a mean-field microkinetic model on optB88-vdW//rev-vdW-DF2 (worse than guessing on published processes) run on thermal ALD of WSi2 on Si-terminated tetragonal WSi2(112) from W(CO)6, then Si3H8, doses: 10 Pa for 2 s then 100 Pa for 10 s, with 5 s purges (remark: this model missed its lab check; growth from the precursor alone may be false; the model has no sink for the precursor's carbon, so any that stays limits growth; saturation is unsure, as dense layers rebuild the surface; no growth of WSi2, with solid SiC favoured; that may be false, as this functional puts deposition too far uphill) finished: net growth per cycle (GPC) of Si at 100 °C = 0.00 atoms/nm², net growth per cycle (GPC) of W at 100 °C = 0.00 atoms/nm²
a mean-field microkinetic model on RPBE//rev-vdW-DF2 (worse than guessing on published processes) run on thermal ALD of TaSi2 on Si-terminated TaSi2(10-12) from Ta((CH3)3CN)(N(CH3)2)3, then SiCl4, then H2, doses: 10 Pa for 2 s then 100 Pa for 10 s then 100 Pa for 10 s, with 5 s purges (remark: this model missed its lab check; growth from the precursor alone may be false; the model has no sink for the precursor's carbon, so any that stays limits growth; saturation is unsure, as dense layers rebuild the surface; no growth of TaSi2; that may be false, as this functional puts deposition too far uphill) finished: net growth per cycle (GPC) of Si at 100 °C = 0.00 atoms/nm², net growth per cycle (GPC) of Ta at 100 °C = 0.00 atoms/nm², net growth per cycle (GPC) of Si at 200 °C = 0.00 atoms/nm², net growth per cycle (GPC) of Ta at 200 °C = 0.00 atoms/nm², net growth per cycle (GPC) of Si at 300 °C = 0.00 atoms/nm², net growth per cycle (GPC) of Ta at 300 °C = 0.00 atoms/nm²